Calculated properties

MgSrBa$_2$ (P4mm, No. 99) was studied in DFT-PBEsol, where its volume per atom equals 47.4 Å^3/atom.
CdPd$_2$Ti (P4/mmm, No. 123) was studied in DFT-r2SCAN, where its volume per atom equals 16.4 Å^3/atom.
Within DFT-r2SCAN, SnGaAu$_3$ (P2$_1$/m, No. 11) is found to have a volume per atom of 20.3 Å^3/atom.
Rb3LiAg2BiSb (Pm) was studied in DFT-r2SCAN, where its volume per atom equals 35.8 Å^3/atom.
Within DFT (LDA), NbNiSn (F-43m) is found to have a volume per atom of 17.1 Å^3/atom.
MgBa$_2$S$_2$I$_2$ (I4/mmm, No. 139) was studied in DFT-HSE06, where its volume per atom equals 32.0 Å^3/atom.
MnCr$_5$ (Cmmm, No. 65) was studied in DFT-PBEsol, where its volume per atom equals 11.0 Å^3/atom.
Within DFT-HSE06, Ba$_2$ZnAsBi (P2$_1$/m, No. 11) is found to have a volume per atom of 36.5 Å^3/atom.
MgCu2GeS3Se (Cm) was studied in SevenNet-0 (machine-learned potential), where its volume per atom equals 20.5 Å^3/atom.
Within DFT-r2SCAN, Sc$_5$As$_4$Se (I4/m, No. 87) is found to have a volume per atom of 20.5 Å^3/atom.
Within DFT-r2SCAN, SnAu$_2$SrS$_4$ (I222, No. 23) is found to have a volume per atom of 25.8 Å^3/atom.
Y$_3$Ca$_3$P$_3$Te$_2$S (Cm, No. 8) was studied in DFT (LDA), where its volume per atom equals 24.4 Å^3/atom.